Formula  System  Functional  Remark  Areal density of contacts from the film's O to the electrode's Mo [per nm²]  Shortest length of contacts from the film's O to the electrode's Mo [Å]  Mean length of contacts from the film's O to the electrode's Mo [Å]  Areal density of contacts from the film's Nb to the electrode's Mo [per nm²]  Shortest length of contacts from the film's Nb to the electrode's Mo [Å]  Mean length of contacts from the film's Nb to the electrode's Mo [Å]
a shorted capacitor of polar (Pca21) Hf0.5Zr0.5O2 (001) between Mo(110) electrodes  8 cation planes thick, ordered alloy, bcc Mo strained to fit the film, abrupt single-domain model, polarization counted from cubic fluorite, with Nb in place of all the outermost cations and 1/2 O added for each outermost cation at its top interface, polarized away from the top interface, at the interface that the polarization points away from  r²SCAN+rVV10  not checked against measurements; the film reconstructed here  22.7  1.99  2.17  25.2  2.83  3.30